Calculated properties

compound; symmetry; case; method; strain along the (0001) plane normal [%]
Al5InN5Sb; P3m1, #156; -1% biaxial strain in the (0001) plane; PBEsol; 0.993